Calculated properties

| formula | method | remark | result |
|---|---|---|---|
| Na (single atom) / free-standing pristine 1L 1T-HfS2 | r²SCAN+rVV10 | not checked against measurements; may not be converged | permeation barrier across the sheet, referenced to the landing site 5.27 eV |
| one Na atom on free-standing monolayer h-BN with a single N vacancy | r²SCAN+rVV10 | not checked against measurements | crossing barrier from the upper face to the lower face, with the landed adatom as initial state 4.65 eV; out-of-plane diffusion barrier across the sheet from the bottom side, from the landing site 4.65 eV |
| single Cr atom on free-standing monolayer 1H-WS2 with one S of the top layer substituted by O | r²SCAN+rVV10 | not checked against measurements; the path crosses beside the opening; assumes that the spin changes freely | crossing barrier from the upper face to the lower face, with the landed adatom as initial state 3.60 eV; out-of-plane diffusion barrier across the sheet from the bottom side, from the landing site 3.52 eV |
| one Ru adatom on free-standing monolayer 1H-MoS2 with three vacant S columns around one ring | RPBE on r²SCAN+rVV10 geometries | not checked against measurements; assumes that the spin changes freely; leaving the opening costs more | permeation barrier across the sheet, referenced to the landing site 1.27 eV |
| Pd adatom on suspended graphene containing a divacancy (DV) | RPBE on r²SCAN+rVV10 geometries | not checked against measurements; leaving the opening costs more | permeation barrier across the sheet, referenced to the landing site 0.18 eV |
| single Pd atom on free-standing ML h-BN with an B-rich 5-7 tilt grain boundary (B-B bonds, misorientation 21.8°) | RPBE on r²SCAN+rVV10 geometries | not checked against measurements | crossing barrier from the upper face to the lower face, with the landed adatom as initial state 3.78 eV; out-of-plane diffusion barrier across the sheet from the bottom side, from the landing site 3.23 eV |
| V single atom on defective free-standing graphene with one C vacancy | RPBE on r²SCAN+rVV10 geometries | not checked against measurements; leaving the opening costs more | permeation barrier across the sheet, referenced to the landing site 3.14 eV |
| single Al atom on freestanding 1H-MoSe2 monolayer with an Se divacancy formed by removing the top and bottom Se atoms of one column | rev-vdW-DF2 on r²SCAN+rVV10 geometries | not checked against measurements | permeation barrier across the sheet, referenced to the landing site 1.65 eV; trans-sheet penetration energy barrier measured from the deepest adsorption or binding site 1.51 eV |
| Nb single atom + V_S(top) in free-standing GaS monolayer | HSE06+rVV10 on r²SCAN+rVV10 geometries | not checked against measurements; the atom pulls one of the sheet's from its place; a trap on the path costs more to leave; from below, a trap on the path costs more to leave; leaving the opening costs more | crossing barrier from the upper face to the lower face, with the landed adatom as initial state 1.93 eV; out-of-plane diffusion barrier across the sheet from the bottom side, from the landing site 1.52 eV |
| Cd adatom on a free-standing 1H-WSe2 monolayer containing a single top-layer Se vacancy | RPBE on r²SCAN+rVV10 geometries | not checked against measurements | crossing barrier from the upper face to the lower face, with the landed adatom as initial state 5.18 eV; out-of-plane diffusion barrier across the sheet from the bottom side, from the landing site 5.89 eV |
| one Rh atom on free-standing graphene with a divacancy | RPBE on r²SCAN+rVV10 geometries | not checked against measurements; leaving the opening costs more | permeation barrier across the sheet, referenced to the landing site 0.88 eV |
| one Na atom on a free-standing octahedral (1T) ZrS2 monolayer missing one S atom from the upper face and a nearest S atom from the lower face | HSE06+rVV10 on r²SCAN+rVV10 geometries | not checked against measurements; the empty opening is metastable | permeation barrier across the sheet, referenced to the landing site 1.97 eV |
| one zinc atom on free-standing monolayer 1H-MoSe2 with one molybdenum vacancy | RPBE on r²SCAN+rVV10 geometries | not checked against measurements; leaving the opening costs more | permeation barrier across the sheet, referenced to the landing site 0.00 eV |
| one Ru adatom on freestanding perfect 1H-WSe2 monolayer with the in-plane lattice expanded by 6% biaxially | rev-vdW-DF2 on r²SCAN+rVV10 geometries | not checked against measurements; a trap on the path costs more to leave | permeation barrier across the sheet, referenced to the landing site 0.06 eV |
| Al single atom on defective free-standing graphene with one C vacancy | rev-vdW-DF2 on r²SCAN+rVV10 geometries | not checked against measurements; leaving the opening costs more | permeation barrier across the sheet, referenced to the landing site 1.60 eV |
| one Ir atom on free-standing graphene with a four-atom hole (one C and its three neighbours) whose 6 rim atoms each carry one H | HSE06+rVV10 on r²SCAN+rVV10 geometries | not checked against measurements; a trap on the path costs more to leave; leaving the opening costs more | permeation barrier across the sheet, referenced to the landing site 1.49 eV |